Simulation summary

[DFT-r2SCAN] BaZr4Tc2RuSn (P4/nmm): formation energy = -0.55 eV per atom
[DFT-HSE06] Hf4SbO6(AsO4)3 (Cm): theoretical band gap = 5.19 eV
[DFT-r2SCAN] Ta35WN18 (P1), (100) surface: surface energy = 2.86 J/m²
[DFT-r2SCAN] Ta2FeOsAl2 (Cmcm), (101) surface: work function = 4.36 eV
[DFT-r2SCAN] MgNbIrZn (F-43m): mean linear thermal expansion at 300 K in the full quasi-harmonic approximation by r2SCAN = 9.8 10⁻⁶/K, share of the positive part of the expansion at 300 K that modes with a negative Grüneisen parameter cancel, by r2SCAN = 0.00 %
[DFT-HSE06] Mg2ZnSeS2 (Cmc2_1): net magnetic moment = 0.00 μB per atom
[DFT-r2SCAN] Ti8O15 (C2/m): shear modulus = 54 GPa, Young's modulus = 136 GPa
[DFT-r2SCAN] HfGeO4 (I4_1/amd): electronic permittivity = 4.00, lowest optical vibration at Γ = 115 cm⁻¹, highest vibration at Γ, with the longitudinal shift = 921 cm⁻¹